formula  space group  theory  nearest neighbours (Zr–Rh) [Å]  nearest neighbours (Pt–Pt) [Å]
ZrRhPt  P6_3/mmc  r2SCAN meta-GGA  2.63  2.76